First-principles data

Within transition-state theory on r2SCAN+rVV10, the reaction [C4H10O3P]* + HfCl4 → Cl* + [C4H10O3P]HfCl3* at a full inhibitor layer of butylphosphonic acid (bound by BuPO3H2 → PC4H10O3* + ½ H2; 5.4 per nm²) on bare Cu(111) (1.48 nm² cell, gas at 10 Pa) (remark: not checked against measurements; a higher saddle may lie on the way; an inhibitor lifts off the surface, over an unknown barrier; from a constrained structure, not a true saddle; includes a rearrangement of the surface; the top may be a constrained point on the way into the layer; with estimated vibrations) is found to have an Arrhenius activation energy of the reaction from the adsorbed state at 250 °C of 0.64 eV, a log10 A (s⁻¹), reaction from the adsorbed state, 250 °C of 12.7, a base-10 logarithm of the unimolecular rate constant from the adsorbed state in s⁻¹ at 250 °C of 6.6, a log10(k_rev/s⁻¹) at 250 °C of 8.1 and a base-10 logarithm of the per-site forward rate in s⁻¹ at 250 °C, assuming no reverse reaction of -3.8.
Within r2SCAN+rVV10, a C atom (in C13H17HfO; bonded to 3 C and Hf; one of 2 alike) of the adsorbed product of the step O-H* + Hf(MeCp)2Me(OMe) → O-Hf(MeCp)2(OMe)* + CH4 on monoclinic HfO2(-111) hydroxylated to 2.3 bridged and 2.3 terminal OH groups/nm² (coverage 0.76 per nm²) (remark: the product may have lower forms) is found to have a shortest C–C bond of 1.41 Å, a longest C–C bond length of 1.49 Å, a d_C-Hf of 2.63 Å and a z − z(top heavy atom of the adsorbate-free surface) of 2.5 Å.
A vanadium-on-Si substitution in 4H-carborundum (4H polytype, quasi-cubic (k) Si site, charge +1, no free-carrier scattering, 1e20 defects/cm³, averaged over directions) was studied in PBEsol (partly with r2SCAN force constants) + T-matrix and Boltzmann transport (remark: the same calculation in r2SCAN missed its lab check on dopants that give free carriers; the defect's scattering is probably a little low; from a small supercell, whose images affect the defect strongly), where its κ_lat at 300 K with the defect modeled as a pure force-constant perturbation equals 298 W/mK.
Within PBEsol on r2SCAN geometries, F on N's site (in the electrode's outer plane; nearest its centre are F at 0.0 Å, Ti at 2.2 Å and Ti at 2.3 Å) in a stack of monoclinic HfO2(010) between TiN(001) electrodes with 3.7 more O per nm² (remark: atoms' shifts narrowly missed their lab check; one small model of the interface) is found to have an initial-state contribution to the defect-induced Ti 2p binding-energy shift of an atom 2.2 Å from the defect's center of -0.01 eV, an average initial-state Ti 2p BE shift due to the defect for 4 atoms 2.3 Å from its center of -0.19 eV, an average initial-state O 1s BE shift due to the defect for 2 atoms 2.9 Å from its center of 0.04 eV, a mean defect-induced chemical shift of the nitrogen 1s binding energy (initial state, 2 atoms, lower-valued of 2 environments at 2.9 Å from the defect centre) of -0.12 eV, a mean initial-state N 1s core-electron binding energy shift (ΔCEBE) induced by the defect on 3 atoms lying 2.9 Å from its centre, the higher in value of 2 classes at that radius of 0.03 eV and an initial-state ΔBE(N 1s) due to the defect (single atom, lower ΔBE of 2 site types 3.0 Å from defect center) of -0.03 eV.
Within DFT-r2SCAN, polar o-ZrO2 with 3.12% of the cations replaced by Si (stress-free, one quasi-random Zr31SiO64 cell, single domain, axis 1 the long one and 3 along the polarization as counted from fluorite) (remark: not checked against measurements) is found to have an elastic stiffness coefficient c44 (Voigt notation) of 78 GPa, an elastic stiffness coefficient c55 (Voigt notation) of 64 GPa and an elastic stiffness coefficient c66 (Voigt notation) of 105 GPa.
Within rev-vdW-DF2, the reaction cyclo[C(C(CH)(CH3))CHCHC(CH2)CHCH]* + O* → cyclo[C(C(C)(CH3))CHCHC(CH2)CHCH]* + OH* on Ru(10-11) is found to have a C-H bond length in the transition state (breaking bond) of 1.34 Å, a H-O bond length in the transition state (forming bond) of 1.32 Å, a ν‡ (magnitude of the imaginary frequency, fixed slab) of 1465 cm⁻¹, a net Bader charge on the adsorbate in the activated complex of -1.62 e and a ZPVE correction to the forward barrier height of -0.15 eV.
Ga on Zn's site next to N on O's site in InGaZnO4 (P2/m) (Ga and Zn ordered in rows, charge +1, spin 1/2, on the O site with 2 Ga and 2 Zn at a mean 2.03 Å, about Cs symmetry, nucleus: Ga with 3 O at 1.86 to 1.91 Å and 1 N at 1.93 Å, part of the defect, 1.93 Å from the atom with the most spin) was studied in r2SCAN on HSE06 geometries (remark: the isotropic part lacks core polarization; in a test radical the isotropic part was over 25% off the all-electron value), where its A_iso(⁶⁹Ga) equals -125 MHz and its Ga-69 dipolar hyperfine constant A_dip (A∥ = A_iso + 2A_dip) equals 1.81 MHz.
Within RPBE//PBE0-D3(BJ), the gas-phase reaction Ir(hfac)(CO)2 → Ir(CF3)(CO)2 + CF3C(O)CHCO (hfac: hexafluoroacetylacetonate) (remark: not checked against measurements) is found to have a Δ_rH(298 K) of 202.7 kJ mol⁻¹.
the gas-phase reaction SiMe3(OEt) + H2O → SiMe3(OH) + EtOH was studied in transition-state theory on PBE0-D3(BJ) (remark: not checked against measurements; the barrier from the reactants' complex may be much higher), where its log10 of the pseudo-first-order rate coefficient (s⁻¹) at 200 °C under 100 Pa of the co-reactant equals -11.4, its log10 of the pseudo-first-order rate coefficient (s⁻¹) at 300 °C under 100 Pa of the co-reactant equals -9.1 and its log10 of the pseudo-first-order rate coefficient (s⁻¹) at 400 °C under 100 Pa of the co-reactant equals -7.4.
gaseous Sr(allyl)2 (name: bis(allyl)strontium) was studied in ωB97M-V without VV10//ωB97X-D3(BJ) (remark: not checked against measurements), where its static electronic polarizability (α_xx + α_yy + α_zz)/3 equals 17.5 Å^3.
Within LC-ωPBE-D3(BJ)/SMD//B3LYP-D4, the aqueous cleavage of the Si-C bond of Si(OH)3-CH2SiH3 (a cluster model of SiC or SiCO) by two HF (3 further explicit waters, etchant at 1 mol/L, its parts already together, associative path) (remark: this method missed its lab check) is found to have a ΔG‡ at 25 °C (maximum rise in G from the reactants or any prior minimum) of 168.6 kJ mol⁻¹ and a common logarithm of the transition-state theory (TST) rate per bond per second with 1 molar pre-associated etchant at 25 °C of -16.7.
atomic F on the stepped Mo(321) surface (1.8 F atoms/nm², most stable site) was studied in r2SCAN+rVV10 on rescaled rev-vdW-DF2 geometries (remark: the same calculation in rev-vdW-DF2 missed its lab check on pure metals), where its adsorption energy (F taken from gaseous HF minus ½ H2, negative if exothermic) equals -2.18 eV.
gaseous SnH(NMe2) (name: (dimethylamido)hydridotin) was studied in CCSD(T)//ωB97X-D3(BJ) (remark: not checked against measurements), where its IP_vert equals 8.43 eV, its ionization energy (adiabatic) equals 7.87 eV, its vertical electron affinity (VEA) equals 0.38 eV, its EA (adiabatic) equals 0.58 eV and its VDE (anion) equals 0.77 eV.
solid Mo(C4H7)(C5H5)(CO)2 (C4H7 has SMILES C=C([CH2-])C) (molecular crystal, space group P21/c, 4 formula units per primitive cell, hypothetical packing copied from the Cr analogue) was studied in r2SCAN-D4//rev-vdW-DF2 (remark: the same calculation in rev-vdW-DF2 missed its lab check on differences between like compounds), where its magnitude of the static lattice energy (vibrations neglected) equals 94.6 kJ mol⁻¹, its ΔH_subl at 298 K (est., static energy less 2RT) equals 89.7 kJ mol⁻¹ and its change in D4 dispersion energy on sublimation (static, gas minus crystal) equals 52.0 kJ mol⁻¹.
the gas-phase addition MoOCl3 + H2O → Mo(OH)2Cl3 was studied in transition-state theory with Eckart tunneling on CCSD(T)//ωB97X-D3(BJ) (remark: not checked against measurements; may be far slower at low pressure; its basis overbinds saddles with such heavy atoms, so the barrier is probably too low), where its log10 of the high-pressure-limit rate constant (cm³ molecule⁻¹ s⁻¹) at 100 °C equals -26.2, its log10 of the high-pressure-limit rate constant (cm³ molecule⁻¹ s⁻¹) at 200 °C equals -23.8, its log10 of the high-pressure-limit rate constant (cm³ molecule⁻¹ s⁻¹) at 300 °C equals -22.1 and its log10 of the high-pressure-limit rate constant (cm³ molecule⁻¹ s⁻¹) at 400 °C equals -20.8.
the gas-phase reaction SiCl(OMe)3 → Si(OMe)3 + Cl was studied in PBE0-D3(BJ), where its enthalpy of bond dissociation at 298 K equals 492.6 kJ mol⁻¹ and its reaction entropy at 298 K and 1 bar equals 149 J/(mol K).
An O atom (bonded to 3 In and 1 Ga; to 2 In and 1 Ga without the defect; 3.63 Å from the defect) at interstitial H (charge -1; as a hydroxyl; nearest metals Ga at 2.4 Å, In at 2.6 Å, In at 2.7 Å, In at 2.8 Å and In at 3.2 Å) in a-InGaZnO (In:Ga:Zn = 4:1:1) was studied in LAK on r2SCAN geometries (remark: such values missed their lab check; a learned potential made the glass; metals trap two of the electrons, and in HSE06 such forms are almost never as stable as charge +1; includes a lasting rearrangement of the glass; the sign means little, as η is near 1), where its C_Q(¹⁷O) equals -3.47 MHz.
Within PBE0-D3(BJ)/SMD//B3LYP-D4, the aqueous cleavage of the Si-N bond of Si(SiH3)(NH2)2-NHSiH3 (a cluster model of silicon-rich nitride) by HF (3 further explicit waters, etchant at 1 mol/L, associative path) (remark: this method missed its lab check; in ωB97M-V/SMD it lies below a neighboring minimum, so is no barrier from that side) is found to have a ΔG‡(TS1) vs. separated reactants (Si–F formation, 25 °C) of 10.6 kJ mol⁻¹, a relative Gibbs energy of TS2 (2 H transfers, 25 °C, separated reactants = 0) of -7.9 kJ mol⁻¹, a TS4 Gibbs energy ΔG referenced to the separate reactants at 25 °C (transfer of hydrogen) of -20.0 kJ mol⁻¹ and a ΔG(TS6, Si–N cleavage) vs. separated reactants at 25 °C of -10.1 kJ mol⁻¹.
TiO2 (anatase, 8 f.u. cell, 2 Si in place of Ti) (one quasi-random cell, stress-free, space group C2/m, the ideal anatase cell's axes a ≤ b) was studied in DFT-PBEsol (remark: the same calculation in PBEsol on the r2SCAN+rVV10 structure missed its lab check), where its aa component of the electronic dielectric tensor equals 5.91, its optical dielectric constant along the b axis equals 5.98 and its ε_∞ along c equals 5.74.
Within RPBE//rev-vdW-DF2, the reaction CCHCHCHCC* → CCHCHCHC* + C* on Ir(111) (remark: not checked against measurements) is found to have a reaction energy at infinite separation of the adsorbed species of -0.23 eV.
The Ga_Si defect in α-quartz silicon dioxide (P3221, trigonal) (net spin 2 μB at charge +1 and 1 μB at charge 0, in a metastable form at charge 0) was studied in DFT-HSE06, where its mass-weighted displacement ΔQ between charge states +1 and 0 equals 2.31 amu^½ Å and its maximum displacement of any atom between the q = +1 and q = 0 geometries equals 0.17 Å.
gaseous YHEt2⁻ (doublet, rearranged, anion of: diethylhydridoyttrium) was studied in ωB97X-D3(BJ), where its Hirshfeld charge on Y equals 0.12 e and its unpaired spin population on yttrium from Hirshfeld analysis equals 0.91.
Within PBE0-D3(BJ), the gas-phase reaction AlH2(NMe2) → AlH3 + MeN=CH2 is found to have a transition-state imaginary wavenumber (magnitude) of 490 cm⁻¹, a breaking C-H bond length in the transition state of 1.873 Å, a breaking Al-N bond length in the transition state of 2.001 Å and a forming Al-H bond length in the transition state of 1.691 Å.
hydrogen interstitial near the heterointerface of an amorphous HfO2 film on amorphous InGaZnO4 (1.9 Å into the amorphous InGaZnO4 from interface 1, bonded to 1 O at charge +1, bonded to 1 O at charge -1, Fermi level at the VBM of amorphous InGaZnO4, against H2 molecules) was studied in DFT-HSE06 (remark: one site in one model; the H stays a proton, with its electrons on the stack's own atoms; a charge may be bound only by the small cell; not checked against measurements), where its E_form(q = 0) equals 0.45 eV.